Task: estimate the DFT-PBE result for LaPbP in No. 187.
Answer: density of states within about 0.2 eV of the Fermi level 0.542 states/eV per atom and mean Fermi velocity 5.075 10⁵ m/s

Q: What does GFN1-xTB (tight binding) give for TiS2 in No. 164 (under biaxial strain of -3% in the (0001) plane) (remark: doubtful: it relaxed to a cell whose proportions differ from the given one's by over 8%; without LO-TO splitting)?
A: The highest zone-center phonon is 334 cm⁻¹.

Q: What does DFT-PBE give for ScSbO4 in No. 65 (+3.6% [001]/[010] shear strain) (remark: doubtful: the differences between the cells may be largely numerical noise or rounding)?
A: The electron effective mass is 0.33 electron masses.

Q: What does DFT-PBEsol give for WZr4C5 in R-3m (on the lattice of WTi4C5)?
A: The density of states within about 0.2 eV of the Fermi level is 0.267 states/eV per atom.

Q: What does PBE0 give for TlInTi2S6 in No. 25 (remark: doubtful: the step to a band edge, which was taken from another method's bands, may not hold here)?
A: The calculated band gap is 1.47 eV.

Task: estimate the WC result for A-type La2O3 (-3% (0001) biaxial strain, out-of-plane dimension fixed).
Answer: hole mass (harmonic mean over directions) 1.181 m_e

Task: estimate the DFT-PBEsol result for Th2P2SeS in No. 11 (under 1 GPa).
Answer: volume 21.4 Å³ per atom

Q: What does DFT (LDA) give for NiAl in No. 166 (+1.6% (0001) biaxial strain, out-of-plane dimension fixed) (remark: without LO-TO splitting)?
A: The highest zone-center phonon is 354 cm⁻¹.

Q: What does DFT (LDA) give for monoclinic CuF2 in No. 14 (remark: not the ground state)?
A: The magnetic moment is 0.31 μB per atom.

Q: What does DFT (r2SCAN) give for CuPt-ordered InGaSb2 in R3m (+0.75% biaxial strain in the (0001) plane)?
A: The calculated band gap is 0.00 eV.
In the lab, unstrained Ga0.5In0.5Sb (alloy, F-43m) shows a band gap of 0.43 eV.

Task: estimate the DFT (r2SCAN) result for CaSbBr in No. 69.
Answer: density of states within about 0.2 eV of the Fermi level 0.233 states/eV per atom

Task: estimate the hybrid DFT (HSE06) result for TaVO5 in No. 6.
Answer: calculated band gap 1.94 eV